Calculated properties

| Crystal | Space group | System | Method | Remark | Result |
|---|---|---|---|---|---|
| SrGaB2O6 | R-3 | -0.5% biaxial strain in the (0001) plane | PBEsol | without LO-TO splitting | top zone-centre optical mode 1230 1/cm |
| YScHf intermetallic | I4mm | - | HSE06 | - | theoretical energy gap 0.00 eV |
| AlB4N5 | I-4 | at 6 GPa | r2SCAN | - | volume strain ε_V -1.703 % |
| Ta5Pt | C2/m | - | PET-MAD-S 1.6 (machine-learned potential) | - | softest optical mode frequency at q = 0 (negative if unstable) 87.88 1/cm |
| SrSiF6 | R-3 | - | HSE06+BSE | - | E_b (lowest direct exciton) 2.151 eV; refractive index at 589 nm including excitonic effects 1.388 |
| LiBaScAs2 | I-4m2 | - | MACE-MPA-0 (machine-learned potential) | - | compression modulus 42 GPa |
| Pb3Ge4S3Se4 | R3m | - | r2SCAN | - | V/N 24.8 Å³ per atom |
| rubidium gold chloride (Rb2AuCl) | Fm-3m | - | EV93 | - | harmonic average of the effective mass of holes over crystal directions 1.591 m₀ |